| Formula | Symmetry | Case | Method | Remark | Result |
|---|---|---|---|---|---|
| C at the Σ13 (431) symmetric tilt grain boundary about [-111] in bcc Mo | - | 1 solute atom per 1.01 nm² | r2SCAN meta-GGA | not checked against measurements | free-surface segregation energy from an interstitial site in bulk Mo (negative if bound) (solute at its most stable site on either fracture surface) -1.61 eV |
| amorphous InGaZnO4 (cooled at 3 K/ps) | - | O atom (bonded to 2 In, 1 Ga and 1 Zn; 3.87 Å from the defect) at an O vacancy (charge +2; the missing O was bonded to 1 In, 1 Ga and 2 Zn; nearest metals Zn at 2.2 Å, In at 2.5 Å, Ga at 2.7 Å, Zn at 3.0 Å and In at 3.5 Å) | LAK on r2SCAN geometries | such values missed their lab check; a learned potential made the glass; includes a lasting rearrangement of the glass | quadrupole coupling C_Q of ¹⁷O -1.55 MHz |
| YAu2Si2 | I4/mmm, tetragonal | - | RPBE | not checked against measurements | Fermi surface area summed over both spins 17.9 Å⁻²; mean Fermi velocity 8.41 ×10⁵ m/s; density of states at the Fermi level 0.264 states/(eV atom) |
| isolated neutral Ca–Cs diatomic system | - | lowest electronic state found, positive when Cs carries the partial positive charge | scalar-relativistic r2SCAN | - | dipole moment (3.25 Å apart) 6.51 D; dipole moment (3.5 Å apart) 6.87 D; dipole moment (3.75 Å apart) 3.18 D; dipole moment (4 Å apart) 3.63 D |
| surface reaction Al(CH3)Cl2_ads → Al(CH3)Cl_ads + Cl_ads on RhAl(110), Al/Rh termination | - | - | RPBE//rev-vdW-DF2 | this method puts whole depositions too far uphill | reaction energy (each species adsorbed separately) -0.10 eV |
| Mg2Ni3Si | R-3m, rhombohedral | - | RPBE | not checked against measurements | Fermi surface area summed over both spins 17.8 Å⁻²; mean Fermi velocity 4.27 ×10⁵ m/s; density of states at the Fermi level 0.427 states/(eV atom) |
| CH3NH2 on the Al/Sc-terminated (111) surface of Al3Sc | - | - | r2SCAN+rVV10//rev-vdW-DF2 | the same calculation in rev-vdW-DF2 missed its lab check | adsorption energy (negative if bound) -1.24 eV; formation energy (against CH4(g), NH3(g) and H2(g)) -0.09 eV |
| zinc blende gallium phosphide | F-43m, cubic | substitutional cobalt impurity at the gallium site, q = -1, S = 3/2, without phonon–carrier scattering, n_def = 1×10²⁰ cm⁻³ | r2SCAN + T-matrix and Boltzmann transport | this method missed its lab check on dopants that give free carriers; leaves out scattering by the defect's spin or reorientation; the change in the bonds probably reaches beyond the atoms calculated | lattice thermal conductivity at 300 K (with only the defect's mass change) 100 W/(m K) |
| Al(CH3CH(CH2)CH3)Cl2* → Al(CH3CH(CH2)CH3)Cl* + Cl* on the Al-terminated Al3Ti(110) surface | - | - | harmonic transition-state theory on optB88-vdW//rev-vdW-DF2 | the same calculation in rev-vdW-DF2 missed its lab check on barriers | log10 of the forward rate constant in s⁻¹ (200 °C) 10.5; log10 of the forward rate constant in s⁻¹ (300 °C) 10.9; log10 of the forward rate constant in s⁻¹ (400 °C) 11.2; log10 of the backward rate constant in s⁻¹ (300 °C, per site at unit coverages) 12.5; log10 of the reaction probability per collision from the gas (300 °C) 0.0 |
| gaseous B(SMe)3⁺ | - | doublet, cation of: tris(methanethiolato)borane | ωB97X-D3(BJ) | - | Hirshfeld charge on the B atom 0.03 e; least positive Hirshfeld charge on one methanethiolato ligand 0.20 e; most positive Hirshfeld charge on one methanethiolato ligand 0.57 e; Hirshfeld spin population on the B atom -0.01; lowest Hirshfeld spin population on one methanethiolato ligand 0.11; highest Hirshfeld spin population on one methanethiolato ligand 0.80 |
| rock-salt AlN with 18.8% Hf substitution and 6.25% compensating cation vacancies (both per cation site) | - | stress-free, Al36Hf9N48 SQS supercell, one configuration | r2SCAN+rVV10 | - | effective coordination number of Al 5.7; mean bond length of Al 2.039 Å; effective coordination number of Hf 5.7; mean bond length of Hf 2.136 Å; effective coordination number of N 5.4; mean bond length of N 2.058 Å |
| splitting of Ir(CH2CHCH2)(CO)2* into co-products Ir(CO)2* and CH2CHCH2* on the (211) face of iridium | - | - | optB88-vdW//rev-vdW-DF2 | the same calculation in rev-vdW-DF2 missed its lab check | activation barrier from the adsorbed reactant 0.37 eV |